Within r2SCAN+rVV10, layered hexagonal phase of GaN containing beryllium at 16.7% and titanium at 16.7% of the cation sites, constrained to stay flat (stress-free, one quasi-random Ga32Be8Ti8N48 cell) (remark: not checked against measurements) is found to have a unit-cell dimension a of 3.251 Å and a cell length c of 4.647 Å.

oxidation of the Ge-H bond of Ge(GeH$_{3}$)$_{3}$-H (Ge cluster model) by H$_{2}$O$_{2}$(aq) with HCl(aq) (3 further explicit waters, etchant at 1 mol/L, its parts already together, one-step oxidation) was studied in r2SCAN-D4/SMD//B3LYP-D4 (remark: this method missed its lab check; the change with temperature is unreliable; ωB97M-V's barriers for Ge and SiGe are far above those from measured etch rates), where its base-10 logarithm of the per-bond Eyring rate in s⁻¹ at 80 °C and a pre-associated etchant concentration of 1 mol L⁻¹ equals 0.6.

An O atom (neighbours Zn at 2.03 Å (which has 5 O), In at 2.09 Å (3 O), In at 2.11 Å (5 O), Zn at 2.14 Å (4 O); 2.93 Å from the defect) at an O vacancy (charge 0; the missing O was bonded to 3 In and 1 Zn; nearest metals In at 1.2 Å, Zn at 2.1 Å, In at 2.3 Å, In at 3.1 Å and In at 3.2 Å) in amorphous In-Zn mixed oxide with a molar In-to-Zn ratio of 1:2 (1 eV broadening, energy scale calibrated to ZnO's measured peak) was studied in r2SCAN with half a core hole (remark: not checked against measurements; a learned potential made the glass; the structure isn't a minimum in HSE06), where its O K-edge XAS peak cross-section (1st of 2 peaks) equals 1.25 Mb and its O K-edge XAS intensity at the top of peak 2 of 2 (as a cross section) equals 0.53 Mb.

Within optB86b-vdW on r2SCAN geometries, Sc on Ru's site in RuAl (Pm-3m) (remark: not checked against measurements) is found to have a defect formation energy of dissolved Sc, chemical potentials fixed by bulk Sc and bulk Ru of 0.24 eV.